Calculated properties

- RbMgSb in P4/nmm, tetragonal: TM calculated E$_{g}$ 1.14 eV
- Nb$_{4}$Ru$_{5}$Zn in P4/mmm, tetragonal: r2SCAN+D3(BJ)-ATM electronic density of states near the Fermi level (within about 0.2 eV) 0.940 states/eV per atom
- LaY$_{3}$In$_{2}$ in Pmc2$_{1}$, orthorhombic: MACE-MPA-0 (machine-learned potential) E$_{f}$ -0.39 eV atom⁻¹
- InGa$_{3}$P$_{4}$ in Amm2, orthorhombic, In-site Mg (Mg$_{In}$), 1 out of 4: DFT-r2SCAN substitution energy E$_{sub}$ 0.33 eV
- Ga$_{3}$Al$_{4}$P$_{6}$Sb in R3m, rhombohedral: DFT-HSE06 calculated max. energy gap near E$_{F}$ 0.463 eV, calculated electronic gap between occupied and empty levels 0.463 eV
- Cd$_{3}$Hg$_{2}$S$_{3}$Se$_{2}$ (100) surface in C2, monoclinic, slab thickness = 14.1 Å: HSEsol (remark: doubtful: it includes the strain energy of another functional's geometry) surface formation energy 0.58 J/m2
- Al3As2Sb in P63mc: DFT-PBEsol CBM effective mass 0.11 m_0
- SnGeC$_{8}$ in Cm, monoclinic: PET-MAD-S 1.6 (machine-learned potential) elastic Debye temperature θ$_{D}$ 966.0 K
- Na$_{2}$ScSbSe$_{2}$S$_{2}$ in P2/m, monoclinic: DFT-PBEsol static dielectric constant 33.2
- SrMgIrGe2 in I-4m2, Si substituting for Ge, 1 in 10: DFT-PBEsol substitution energy E$_{sub}$ -0.10 eV
- In5AlP6 in R3: DFT-PBEsol volume 24.4 Å³/atom
- Mg$_{2}$Cd$_{3}$STe$_{4}$ (010) surface in Cm, monoclinic, slab thickness = 9.0 Å: WC EA 3.80 eV
- PbSn2S2Se in Cmc21, (001) surface, 8.8 Å film: DFT-PBEsol EA 3.76 eV
- AsSeCl in C2/m, monoclinic: PBEsol+D3 calculated E$_{g}$ 0.94 eV
- MgCd$_{3}$Se$_{4}$ in P$\bar{4}$3m, cubic: DFT-r2SCAN unit-cell edge length a 6.086 Å
- MnRhSb (110) surface in F$\bar{4}$3m, cubic, slab thickness = 4.2 Å: WC work function 4.33 eV